compound & case & method & remark & result \\
\hline
bare Ru(0001) & reaction Ru(C6H6)(chd) → Ru(chd)* + C6H6* (Ru(C6H6)(chd) = (benzene)(1,3-cyclohexadiene)ruthenium) at a full inhibitor layer of bis(dimethylamino)dimethylsilane (bound by SiMe2(NMe2)2 → SiC6H17N2* + ½ H2; 1.9 per nm²), 1.57 nm² cell & rev-vdW-DF2//r²SCAN+rVV10 & not checked against measurements; the inhibitors move aside, over an unknown barrier; the top may be a constrained point on the way into the layer & transition-state energy (relative to the separated reactants) 0.66 eV \\
α-cristobalite SiO$_2$(101) slab terminated by single silanols at a coverage of 4.9 nm⁻² & reaction O-H* + HfCl4 → O-HfCl3* + HCl at a full inhibitor layer of (dimethylamino)trimethylsilane (bound by SiMe3(NMe2) + H* → SiC3H9* + C2H7N; 2.5 per nm²), less one molecule per cell,, 1.63 nm² supercell, gas pressure 10 Pa & transition-state theory on r²SCAN+rVV10 & not checked against measurements; from a constrained structure, not a true saddle; with estimated vibrations & Arrhenius activation energy of the reaction from the adsorbed state (250 °C) 0.60 eV; log10 of the prefactor of the reaction from the adsorbed state in s⁻¹ (250 °C) 13.1; log10 of the rate constant of the reaction from the adsorbed state in s⁻¹ (250 °C) 7.4; log10 of the reaction probability per collision (250 °C) -0.3 \\